[r2SCAN ΔSCF on r2SCAN+rVV10 geometries] CoSi₂(111) (bare, Si-Co-Si termination), C atom (bonded to 3 H and N; C-N 1.45 Å; one of 2 alike) of intact adsorbed Ta(NMe2)5, areal coverage of 0.91 per square nanometer (remark: not checked against measurements; at best metastable, as a reacted form is lower): initial-state part of the C 1s shift (relative to C bonded to 3 H and N in gaseous Ta(NMe2)5, after adding the adsorbate-free surface's work function) = 2.30 eV
[BEEF-vdW on rescaled rev-vdW-DF2 geometries] outward diffusion of O at the Ru(10-10) surface, the most weakly bound atom of an adsorbed layer of 4.3 O atoms/nm² (3 per cell), with the others left on the surface, from its most stable site 2.15 to 4.3 Å deep to that up to 2.15 Å deep (remark: not checked against measurements; not the effective barrier, as the route passes a lower minimum that would trap the atom): transition-state energy relative to the initial state, excluding zero-point energy = 1.34 eV
[HSE06] alpha-aluminium oxide (space group R3̄c), (Ca_Al–C_O) defect complex, lowest-energy configuration for each charge state (remark: the pair may not be bound; the supercell may bias an open shell's anisotropy; not checked against measurements): ε(-1/-2) − E_VBM at ΔV/V = -1.5% (hydrostatic) = 4.775 eV, ε(-1/-2) − E_VBM at ΔV/V = +1.5% (hydrostatic) = 4.643 eV, defect level E(-1/-2) − Ev, (001) biaxial strain of -2% = 4.854 eV, defect level E(-1/-2) − Ev, (001) biaxial strain of +2% = 4.355 eV, Fermi level above EV at which the stable charge state changes between -1 and -2, for the lowest-energy defect orientation at -1% strain under uniaxial stress along [100] = 4.753 eV, Fermi level above EV at which the stable charge state changes between -1 and -2, for the lowest-energy defect orientation at +1% strain under uniaxial stress along [100] = 4.670 eV
[r2SCAN with semicore states] amorphous oxide with a metal composition of In:Ga:Zn = 1:1:2, O atom (bonded to 1 In and 3 Zn at 1.88 to 2.27 Å), defect-free quenched configuration #7 (remark: such values missed their lab check; a learned potential made the glass): ¹⁷O quadrupole coupling C_Q (eQV_zz/h) = 2.46 MHz
[DD-RSH-CAM] 2H-molybdenum(IV) telluride (space group P6₃/mmc), Tiᵢ (remark: a lower state may be missing; this method missed its lab check on levels): ZPL energy for hole capture by the -1 charge state = 0.77 eV, Franck–Condon relaxation energy on hole trapping by the -1 charge state = 0.40 eV, luminescence peak if a centre of charge -1 captures a hole radiatively = 0.37 eV, full width at half maximum of the emission band at 300 K for hole capture at charge -1 = 0.34 eV
[HISS] hydrogen interstitial (H_i) in the vicinity of the SiO₂–4H-SiC(11̄00) interface, 1.8 Å from interface 2 on the a-SiO₂ side, q = +1: 1 O neighbours, q = -1: 1 O neighbours, EF = E_VBM(4H-SiC), H₂ molecule as reference (remark: one site in one model; not checked against measurements): E^f (q = +1) = -1.28 eV
[PBEsol ΔSCF on r2SCAN+rVV10 geometries] hydroxylated wurtzite ZnO(0001) (5.6 bridging OH/nm²), surface Zn atom (bonded to 4 O; 1.3 Å below the adsorbate-free surface's top heavy atom; one of 2 alike) beside the adsorbed product of the step O-ZnEt* + N2O → O-Zn(OEt)* + N2 (earlier: ZnEt2 binds at O-H and loses Et as C2H6), areal coverage of 0.92 per square nanometer (remark: its lab check passed, but had no case like this; the slab has an unscreened polarization field; the slab's own field lowers the top's lines by roughly 0.2 eV against the substrate's; the product may have lower forms): EB(Zn 2p3/2) − EB(substrate Zn 2p3/2) = 0.29 eV
[HSE06 ΔSCF on r2SCAN geometries] 4H-carborundum (space group P6₃mc), (S_C–Ga_Si) defect complex, 4H polytype, charge +1, on the Si site with 4 C at 1.89 to 1.90 Å and the C site with 4 Si at 1.89 Å, atom: S with 3 Si at 2.15 to 2.17 Å and 1 Ga at 2.27 Å, part of the defect (remark: such values missed their lab check, which had only other elements): S 2p BE shift referenced to the sulfur-on-carbon defect with charge +2 = -0.77 eV
[HISS] A-lanthanum(III) oxide, N_O, spin-polarized, total moment 0 μB at charge state +1 and 1 μB at charge state 0, not the lowest-energy structure but a metastable one at charge state +1 (remark: one charge is never the lowest (negative U); a lower electronic state was found; the carrier changes its orbital on the way; the host also self-traps holes; from an extrapolated curve; such barriers missed their lab check, and real ones can be far lower): classical barrier for hole capture at charge state 0 (configuration-coordinate diagram) = 0.03 eV
[r2SCAN on PBEsol geometries] zirconium (Zr) (space group P6₃/mmc), magnesium on the zirconium site at the prism-plane a-type edge dislocation, b = 1/3⟨11-20⟩, ξ ∥ [0001], gliding on (11̄00), periodic images of the defect 10.2 Å apart along the line (remark: this method missed its lab check in other metals): defect–dislocation binding energy, positive for attraction = 0.14 eV
[ωB97M-V//ωB97X-D3(BJ)] gas-phase ion-pair formation e⁻ + SiH(NMe2)3 → SiH(NMe2)2⁻ + NMe2⁺ (rearranged) + e⁻ (remark: not checked against measurements): thermodynamic energy threshold E_thr at 0 K = 8.83 eV
[r2SCAN] non-crystalline Ga-Zn oxide of metal composition Ga:Zn = 2:1, Ga atom (bonded to 4 O and 1 H; to 4 O without the defect; 1.79 Å from the defect) at interstitial H (charge -1; as H on metal; nearest metals Zn at 1.6 Å, Ga at 1.8 Å, Ga at 2.9 Å, Zn at 3.1 Å and Zn at 3.2 Å) (remark: not checked against measurements; a learned potential made the glass; usually not the lowest form at this charge; without the cell's charged background, about 0.2 eV higher per unit of positive charge; with the core hole its sign may differ): initial-state Ga 1s core-level binding energy shift relative to the Ga average in the defect-free film = -0.41 eV, initial-state Ga 1s core-level shift (CLS) from the same atom's binding energy in the pristine structure = -0.02 eV